Simulation summary

Within B3LYP-D4/C-PCM, the first transition state in the aqueous oxidation of the Si-Ge bond of SiH(GeH3)2-GeH3 (a cluster model of SiGe) by H2O2 with NH3 (3 further explicit waters, etchant at 1 mol/L, its parts already together, multistep oxidation; at this point: Si-O forms) is found to have a Si-Ge distance (bond to the leaving group) of 2.391 Å, a magnitude of the imaginary frequency of 80 cm-1, a Si-O distance (forming bond) of 2.239 Å and an angle between the forming bond and the bond to the leaving group of 86 degrees.
Within B3LYP-D4/C-PCM, the first transition state in the aqueous oxidation of the Si-Ge bond of Si(OH)2F-GeH3 (a cluster model of SiGe) by peracetic acid (3 further explicit waters, etchant at 1 mol/L, multistep oxidation; at this point: Si-O forms and H transfer) is found to have a Si-Ge distance (bond to the leaving group) of 2.385 Å, a magnitude of the imaginary frequency of 195 cm-1, a Si-O distance (forming bond) of 2.283 Å and an angle between the forming bond and the bond to the leaving group of 85 degrees.
the first TS of aqueous HO2⁻-mediated Si-Ge bond oxidation in the SiGe model cluster Si(OH)3-Ge(GeH3)3 (3 further explicit waters, etchant at 1 mol/L, multistep oxidation; at this point: Si-O forms) was studied in B3LYP-D4/C-PCM, where its Si-Ge distance (bond to the leaving group) equals 2.393 Å, its magnitude of the imaginary frequency equals 125 cm-1, its Si-O distance (forming bond) equals 2.283 Å and its angle between the forming bond and the bond to the leaving group equals 77 degrees.
INT2 for Si–Ge bond cleavage in Si(GeH3)(OH)2-GeH3 (SiGe cluster model) by aqueous HF2⁻ (6 further explicit waters, etchant at 1 mol/L, associative path; at this point: with the bond broken and a new group on the center) was studied in B3LYP-D4/C-PCM, where its Si-Ge distance (bond to the leaving group) equals 4.188 Å, its Si-F distance (new bond) equals 1.626 Å and its angle between the new bond and the bond to the leaving group equals 148 degrees.
Within B3LYP-D4/C-PCM, the intermediate in aqueous H2O2 oxidation of the Si-Ge bond in the Si(GeH3)(OH)F-GeH3 SiGe cluster model (3 further explicit waters, etchant at 1 mol/L, multistep oxidation; at this point: adduct) is found to have a Si-Ge distance (bond to the leaving group) of 2.414 Å.
Within B3LYP-D4/C-PCM, the Si-Ge bond oxidation intermediate of SiF3-Ge(GeH3)3 (cluster model of SiGe) with HO2⁻ in aqueous solution (3 further explicit waters, etchant at 1 mol/L, multistep oxidation; at this point: adduct) is found to have a Si-Ge distance (bond to the leaving group) of 2.417 Å, a Si-O distance (new bond) of 1.763 Å and an angle between the new bond and the bond to the leaving group of 84 degrees.
INT2 for Si–Ge bond cleavage in SiH2(GeH3)-GeH3 (SiGe cluster model) by aqueous OH⁻ (4 further explicit waters, etchant at 1 mol/L, associative path; at this point: with the bond broken and a new group on the center) was studied in B3LYP-D4/C-PCM, where its Si-Ge distance (bond to the leaving group) equals 4.239 Å, its Si-O distance (new bond) equals 1.664 Å and its angle between the new bond and the bond to the leaving group equals 45 degrees.
Within B3LYP-D4/C-PCM, the third transition state in the aqueous cleavage of the Si-Ge bond of Si(GeH3)(OH)2-GeH3 (a cluster model of SiGe) by HF2⁻ (1 further explicit water, etchant at 1 mol/L, associative path; at this point: 2 H transfers) is found to have a Si-Ge distance (bond to the leaving group) of 4.124 Å and a magnitude of the imaginary frequency of 962 cm-1.